Q: What does PBE0-D3(BJ)//ωB97X-D3(BJ) give for the gas-phase dissociative ionization e⁻ + CF3CF2CHF2 → CF3CF2CHF⁺ + F + 2 e⁻ (parent molecule: 1,1,1,2,2,3,3-heptafluoropropane)?
A: The thermochemical threshold energy at 0 K is 14.44 eV.

Q: What does DFT (r2SCAN) give for a Ga atom (bonded to 4 O; 3.58 Å from the defect) at interstitial H (charge +1; as a hydroxyl; nearest metals Ga at 2.4 Å, In at 2.5 Å, Ga at 2.5 Å, Zn at 2.6 Å and Ga at 2.9 Å) in amorphous In-Ga-Zn-O (In:Ga:Zn = 2:2:1) (remark: such values missed their lab check; a learned potential made the glass)?
A: The quadrupole coupling C_Q of ⁷¹Ga is 17.2 MHz and the field-gradient asymmetry η is 0.71.

Task: estimate the HSE06 ΔSCF on r²SCAN+rVV10 geometries result for a surface O atom (bonded to 2 Hf, and to Hf of the adsorbate; 0.7 Å below the adsorbate-free surface's top heavy atom) beside the adsorbed product of the step O-H* + O-Hf(NEt2)3* → (O)2Hf(NEt2)2* + HNEt2 (earlier: Hf(NEt2)4 binds at O-H and loses NEt2 as HNEt2) on hydroxylated monoclinic HfO2(-111), with 2.3 terminal OH and 2.3 bridging OH per nm² (coverage 0.76 per nm²) (remark: its lab check passed, but had no case like this; the product may have lower forms).
Answer: core-level O 1s binding energy (from the vacuum level of the adsorbate-free surface, calibrated to one measured line) 534.78 eV and core-level O 1s binding-energy shift (relative to the substrate's own line) -0.41 eV

Q: What does HSE06-D3(BJ)//r²SCAN+rVV10 give for CdF2(111) (1.50 nm² cell)?
A: The highest occupied level of the slab (relative to vacuum) is -9.58 eV and the lowest unoccupied level of the slab (relative to vacuum) is -4.19 eV.